Calculated properties

P [Cmce], black-phosphorus-type structure, axes a < c < b, in tension along [010], other stresses relaxed | r2SCAN+rVV10 | distance between the P-P neighbours that the load stretches most (at 0% tensile strain): 2.249 Å | distance between the P-P neighbours that the load stretches most (at 1% tensile strain): 2.251 Å | distance between the P-P neighbours that the load stretches most (at 2.5% tensile strain): 2.252 Å | distance between the P-P neighbours that the load stretches most (at 5% tensile strain): 2.254 Å